First-principles data

compound  space group  functional  result  expt.
Mg8Sn8Sb15P  C2, monoclinic  r2SCAN, from the elastic constants  longitudinal sound speed of a polycrystal 3.81 km/s; shear sound speed of a polycrystal 2.03 km/s; Debye temperature from the elastic constants 207 K  -
hexagonal PuAl3  -  r2SCAN  density 7.01 g/cm³; energy above competing phases 8 meV/atom; cohesive energy 3.88 eV/atom; states at Fermi level 0.80 per eV per atom  density 6.894 g/cm³ (hexagonal, form stable below 1188 K, X-ray density)